Simulation summary

Calculations on gaseous FeCl(CO)2 (name: dicarbonylchloroiron) with ωB97M-V//ωB97X-D3(BJ) (remark: a ground state's spin is unsure) yield an energy of the optimised cation relative to the vertically ionised molecule of -0.52 eV.